- organosilicate glass (SiCOH) with CH2 as a quarter of its bridges (modelled as Si32C16O48H32), one HF molecule, at one cell's lowest site, centred 2.26 Å from the nearest atom of the undisturbed glass, closest contact H to O 1.65 Å, at rest: r2SCAN+rVV10 (remark: the glass is a bond-switching model) atoms-in-molecules (AIM) net molecular charge -0.04 e, molecular bond length 0.958 Å, max. atomic displ. (host atoms) 0.25 Å, glass-network distortion energy ΔE_dist 0.06 eV
- amorphous SiO₂ (low density), one HF molecule, solute at rest in its lowest-energy site in one amorphous cell, centred 2.54 Å from the nearest atom of the solute-free host, minimum solute–host separation r(H–O) = 1.64 Å: r2SCAN+rVV10 (remark: the glass is a bond-switching model) atoms-in-molecules (AIM) net molecular charge -0.04 e, molecular bond length 0.955 Å, max. atomic displ. (host atoms) 0.15 Å, glass-network distortion energy ΔE_dist 0.07 eV
- fluorosilicate glass (SiOF) with 7% F (modelled as Si36F8O68), one H2O molecule, at one cell's lowest site, centred 2.54 Å from the nearest atom of the undisturbed glass, closest contact H to F 2.00 Å, at rest: r2SCAN+rVV10 (remark: the glass is a bond-switching model) atoms-in-molecules (AIM) net molecular charge 0.01 e, longest intramolecular bond length 0.968 Å, max. atomic displ. (host atoms) 0.24 Å, glass-network distortion energy ΔE_dist 0.10 eV
- amorphous carbon-doped silicon oxide (SiCOH) with a methyl/Si molar ratio of two thirds (represented by Si₂₇C₁₈O₄₅H₅₄), one Cl2 molecule, solute at rest in its lowest-energy site in one amorphous cell, centred 2.87 Å from the nearest atom of the solute-free host, minimum solute–host separation r(Cl–O) = 2.72 Å: r2SCAN+rVV10 (remark: the glass is a bond-switching model; for the intact gas, which may also react with the glass) atoms-in-molecules (AIM) net molecular charge -0.03 e, molecular bond length 1.999 Å, max. atomic displ. (host atoms) 0.35 Å, glass-network distortion energy ΔE_dist 0.03 eV
- a-SiC:H (42 at.% H, Si₄₀C₄₄H₆₀), one N2 molecule, in the transition state at the diffusion bottleneck of one model cell, within a ring of 9 silicon and 9 carbon atoms, centred 1.45 Å from the nearest atom of the undistorted glass, with a closest contact of 1.95 Å between N and H: r2SCAN+rVV10 (remark: the glass is a bond-switching model) atoms-in-molecules (AIM) net molecular charge -0.12 e, molecular bond length 1.120 Å, max. atomic displ. (host atoms) 1.22 Å, glass-network distortion energy ΔE_dist 0.92 eV
- Si₄O₅N₂ (amorphous), one CH4 molecule, solute at rest in its lowest-energy site in one amorphous cell, centred 2.53 Å from the nearest atom of the solute-free host, minimum solute–host separation r(H–O) = 2.20 Å: r2SCAN+rVV10 (remark: a learned potential made the glass) atoms-in-molecules (AIM) net molecular charge 0.00 e, longest intramolecular bond length 1.094 Å, max. atomic displ. (host atoms) 0.22 Å, glass-network distortion energy ΔE_dist 0.10 eV
- amorphous Si₄₆N₃₂C₂₆H₂₈ (SiCN:H, [H] = 21 at.%), one CO molecule, at the limiting constriction of one cell, ringed by 11 Si, 7 C and 4 N atoms, centre 1.87 Å from the nearest atom of the unperturbed matrix, nearest contact O–H at 2.07 Å, in the transition state: r2SCAN+rVV10 (remark: the glass is a bond-switching model; for the intact gas, which may also react with the glass) atoms-in-molecules (AIM) net molecular charge -0.07 e, molecular bond length 1.141 Å, max. atomic displ. (host atoms) 0.59 Å, glass-network distortion energy ΔE_dist 0.30 eV
- organosilicate glass (SiCOH) with one methyl group to three Si (modelled as Si30C10O55H30), one CH4 molecule, at one cell's bottleneck, centred 1.74 Å from the nearest atom of the undisturbed glass, closest contact H to H 2.02 Å, at the transition state: r2SCAN+rVV10 (remark: the glass is a bond-switching model) atoms-in-molecules (AIM) net molecular charge 0.00 e, longest intramolecular bond length 1.092 Å, max. atomic displ. (host atoms) 1.14 Å, glass-network distortion energy ΔE_dist 0.16 eV